* transition state of the gas-phase protolysis Sc(MeCp)3 + HI → Sc(MeCp)2I + MeCpH, singlet path; MeCpH: 1-methylcyclopentadiene: ωB97X-D3(BJ) breaking Sc–C bond length 2.47 Å, bond order (Mayer) of the Sc–C bond undergoing cleavage 0.96, breaking H–I bond length 1.68 Å, bond order (Mayer) of the H–I bond undergoing cleavage 0.73, length of the forming Sc–I bond 3.49 Å, Sc–I Mayer bond order (forming bond) 0.22